Calculated properties

crystal, case, functional, remark, result
amorphous In-Zn oxide (In:Zn = 1:3), "H atom (neighbours Zn at 1.60 Å (which has 3 O), Zn at 1.82 Å (4 O); nearest O at 2.67 and 2.81 Å) at an O vacancy holding one H (charge +1; as H on metal; the missing O was bonded to 2 In and 2 Zn; nearest metals Zn at 1.8 Å, Zn at 2.3 Å, In at 2.5 Å, In at 2.6 Å and Zn at 2.8 Å)", DFT-r2SCAN, "such values missed their lab check, which had only other elements; a learned potential made the glass", C_Q(²H) 0.045 MHz; electric field gradient asymmetry parameter 0.77
single Mg atom on freestanding pristine monolayer 1H-NbS2, -, rev-vdW-DF2, not checked against measurements, barrier to cross the sheet from its landing position 4.11 eV
amorphous SiO2 with 4.1×10¹⁴ OH/cm², "MoCl5 adsorbed on a full inhibitor layer of (3-aminopropyl)triethoxysilane (bound by APTES + H* → SiC7H18NO2* + C2H6O; 1.4 per nm²), 1.45 nm² cell, gas at 10 Pa", transition-state theory on optB88-vdW//r²SCAN+rVV10, not checked against measurements; one patch of a glass that a learned potential made; the slab has a lower form; with estimated vibrations, "base-10 logarithm of the equilibrium fractional coverage of the intact adsorbate at 400 °C, without reactions -7.0"
first intermediate in the aqueous cleavage of the Si-C bond of Si(OH)3-CH2SiH3 (a cluster model of SiC or SiCO) by H3PO4, "3 further explicit waters, etchant at 1 mol/L, dissociative path; at this point: with the bond whole", B3LYP-D4/C-PCM, -, Si(central)–C(leaving) bond length 2.026 Å